Simulation summary

- L12 FePt3: SevenNet-l3i5 (machine-learned potential) (remark: not the ground state) v_L (polycrystal) 4.936 km/s, shear sound speed (polycrystalline) 2.386 km/s, Θ_D (elastic) 325.2 K
- Ge2WZr [Immm, no. 71], in the ZrTaGe2 lattice: PBEsol density of states within about 0.2 eV of the Fermi energy 0.648 states/eV per atom, average v_F 5.145 10⁵ m/s